Calculated properties

We ran DFT (PBEsol) on Al-doped rutile TiO<sub>2</sub> with 2 Al replacing Ti and 1 O vacancy per 8 formula units (lowest arrangement found, (001) film at 0% biaxial strain, space group Cm) (remark: not checked against measurements) and found that its calculated bandgap energy is 2.17 eV.

When the gas-phase reaction SiH3(vinyl) → SiH2 + C2H4 is calculated with PBE0-D3(BJ), the magnitude of the imaginary vibrational frequency at the first-order saddle point is 851 cm⁻¹, the d<sub>TS</sub>(Si-H), breaking bond is 1.570 Å, the d<sub>TS</sub>(Si-C), breaking bond is 2.095 Å and the internuclear distance of the partially formed C-H bond in the activated complex is 1.347 Å.

When an O atom (bonded to H and C, and to Ir of the surface) of intact adsorbed CF3COOH on clean Ir(111) (coverage 0.98 per nm²) is calculated with PBEsol ΔSCF on r²SCAN+rVV10 geometries (remark: its lab check passed, but had no case like this), the E<sub>B</sub>(O 1s) (E<sub>F</sub> = 0, calibrated to one experimental line) is 532.35 eV.

We ran r²SCAN+rVV10 on the reaction Si-O + HF → Si-F + H-O of one molecule with one Si-O bond in a-Zn<sub>2</sub>SiO<sub>4</sub> (at one 1.63 Å bond picked as typical, with the attacked Si bonded to 4 O, and the leaving O to 1 Si and 2 Zn at angles of 122° and 129° to the bond) (remark: this method missed its lab check on reaction energies; a learned potential made the glass; other bonds change too; the search is unsure in glasses with a metal) and found that its reaction free energy ΔG (T = 25 °C, p = 1 bar for each gas) is 0.05 eV, its reaction free energy ΔG (T = 400 °C, p = 1 bar for each gas) is 0.64 eV and its reaction free energy ΔG (T = 900 °C, p = 1 bar for each gas) is 1.41 eV.

When a free-standing (100) film of 8 cation layers cut from tetragonal (P42/nmc) HfO2 (indexed on a 3.6 × 3.6 × 5.2 Å cell, at +1.5% biaxial strain, bare) is calculated with HSE06 on r²SCAN+rVV10 geometries (remark: not checked against measurements; the film left that phase as it relaxed, and what it became depends on the search; the k-mesh can miss a band edge), the IP (average of both sides) is 6.75 eV, the E<sub>ea</sub> averaged over the two sides is 1.41 eV and the calculated bandgap energy (counting any surface states) is 5.34 eV.

When Co/Si-terminated CoSi<sub>2</sub>(110) with adsorbed CH<sub>3</sub>NH<sub>2</sub> is calculated with detailed balance with unit sticking on r²SCAN+rVV10//rev-vdW-DF2 (remark: the same calculation in rev-vdW-DF2 missed its lab check on binding energies), the log10 of the thermal desorption rate constant k<sub>des</sub> in s⁻¹ at 200 °C is 3.6, the log10 of the thermal desorption rate constant k<sub>des</sub> in s⁻¹ at 300 °C is 5.8 and the log10 of the thermal desorption rate constant k<sub>des</sub> in s⁻¹ at 400 °C is 7.4.

We ran r²SCAN ΔSCF on r²SCAN+rVV10 geometries on an Al atom (bonded to O and 2 C, and to N of the surface) of intact adsorbed AlMe2(OiPr) on AlN(0001) with NH<sub>2</sub> (θ = 3/4) and NH<sub>3</sub> (θ = 1/4) coadsorbed on separate top-layer Al atoms (coverage 1.00 per nm²) (remark: its lab check passed, but had no case like this; the slab has an unscreened polarization field; the slab's own field lowers the top's lines by roughly 0.55 eV against the substrate's) and found that its Al 2p3/2 binding energy shift relative to the substrate peak is -0.72 eV and its initial-state contribution to the Al 2p3/2 core-level shift relative to the substrate peak is -1.23 eV.

When one F atom replacing one O atom in amorphous In-Zn oxide (In:Zn atomic ratio 1:1) (at an O site originally bonded to In at 2.10 Å, In at 2.14 Å, In at 2.17 Å, In at 2.18 Å) is calculated with r2SCAN meta-GGA (remark: a learned potential made the glass; not checked against measurements; one site in one model; in a larger cell the conduction band may take its electrons), the (−/+) thermodynamic transition level below the conduction band edge is -1.39 eV.

When the elementary step 1,3-cyclohexadiene* → cyclo[CH<sub>2</sub>CHCHCHCHCH]* + H* over Mo(321) (chd: 1,3-cyclohexadiene) is calculated with optB88-vdW//rev-vdW-DF2 (remark: not checked against measurements), the reaction energy with each species adsorbed separately is -0.44 eV.

When Li3Pd (Fm-3m) (r2SCAN structure) is calculated with r2SCAN meta-GGA, the ⟨v<sub>F</sub>⟩ is 9.00 ×10⁵ m/s.

When an individual Zn atom on the (110) surface of Ta is calculated with RPBE (remark: the same calculation in r2SCAN+rVV10 missed its lab check on barriers), the E<sub>a</sub> for hopping along the fast-diffusion direction is 0.139 eV.

We ran r²SCAN+rVV10 on a shorted capacitor of polar (Pca21) Hf0.5Zr0.5O2 (111) between V(111) electrodes (6 cation planes thick, ordered alloy, bcc V strained to fit the film, abrupt single-domain model, polarization counted from cubic fluorite) (remark: not checked against measurements; an electrode reconstructed) and found that its normal component of the electric field within the film (negative if directed against the polarisation) is 1.3 MV/cm.